At the rev-vdW-DF2 level, the sublimation Rh2(C11H19N2)4(s) → Rh2(C11H19N2)4(g) (C11H19N2 has SMILES CC(C)(C)c1cc(C(C)(C)C)[n-]n1) (molecular crystal, space group C2/c, 2 formula units per primitive cell) (remark: this method missed its lab check on differences between like compounds; this functional's sublimation energies depend on the pseudopotentials) shows an energy of sublimation in the static-lattice approximation of 183.1 kJ mol⁻¹, an enthalpy change on sublimation at 298 K of 180.6 kJ mol⁻¹, a negative of the intermolecular lattice energy of 188.3 kJ mol⁻¹ and a molecular relaxation energy (gas-phase minimum minus isolated molecule at its crystal geometry) of -5.1 kJ mol⁻¹.
At the rev-vdW-DF2 level, the reaction Mo(CH2CHCH2)Cp(CO)2* → Mo(CH2CCH2)Cp(CO)2* + H* on Mo(321) (remark: this method missed its lab check; the barrier may be too low, as DFT didn't follow the whole path; the barrier may be far too high, as the path may not begin at the reactant's lowest pose) shows a barrier height from the adsorbed reactant to the transition state of 0.78 eV and a transition-state energy referenced to the vapor-phase reactant of -4.90 eV.
According to r2SCAN with semicore states, an O atom (bonded to 1 In and 3 Zn at 1.93 to 2.18 Å) in InGaZnO4 (amorphous, low density, 4.75 g/cm³) (quenched sample no. 1, free of defects) (remark: such values missed their lab check; a learned potential made the glass) has a nuclear quadrupole coupling constant C_Q of ¹⁷O of 2.06 MHz.
According to PBEsol ΔSCF on r2SCAN+rVV10 geometries, a C atom (in C7H10Pt; bonded to H, 2 C and Pt) of reacted Pt(MeCp)Me3 (split into C7H10Pt (on Co) and 2 × CH3 (on Co)) on adsorbate-free Co (0001) facet (1.19 nm⁻² coverage) (remark: not checked against measurements; other products may be lower) has a core-level C 1s binding-energy shift (relative to C bonded to H, 2 C and Pt in gaseous Pt(MeCp)Me3, 1.43, 1.43 and 2.33 Å from its heavy neighbours, after adding the adsorbate-free surface's work function) of -0.69 eV.
At the r2SCAN on r2SCAN+rVV10 geometries level, the reaction In-O + H2O → In-OH + H-O of one molecule with one In-O bond in a-In2O3 (mean value for 3 representative bonds) (remark: the same calculation in r2SCAN+rVV10 missed its lab check on reaction energies; a learned potential made the glass; the search is unsure in glasses with a metal; many such bonds gave no path; at some sites the attacked bond doesn't fully break; at some sites it includes a lasting rearrangement of the glass) shows an energy of reaction from the separated gas molecule and glass, negative when energetically favored of 0.83 eV.
At the r2SCAN meta-GGA level, cubic SrTiO3 in Pm-3m, cubic (cubic perovskite structure, in tension along [100], other stresses relaxed) (remark: in r2SCAN the structure is unstable, or nearly so, even before it's strained) shows a volume change at 30% tensile strain of 19.8 %.
At the r2SCAN meta-GGA level, a Ga atom (bonded to 4 O; 3.72 Å from the defect) at an O vacancy (charge +2; the missing O was bonded to 2 In and 1 Ga; nearest metals In at 2.2 Å, In at 2.4 Å, Ga at 2.8 Å, Ga at 3.1 Å and Ga at 3.4 Å) in amorphous In-Ga oxide (In:Ga = 1:1) (remark: such values missed their lab check; a learned potential made the glass; includes a lasting rearrangement of the glass) shows a gallium-71 quadrupolar coupling C_Q of 18.9 MHz and a quadrupolar asymmetry of 0.85.
At the r2SCAN+rVV10//rev-vdW-DF2 level, CH3CH on the mixed aluminum/scandium-terminated Al3Sc (111) surface (remark: the same calculation in rev-vdW-DF2 missed its lab check) shows a formation energy w.r.t. CH4(g) + H2(g) of 1.10 eV.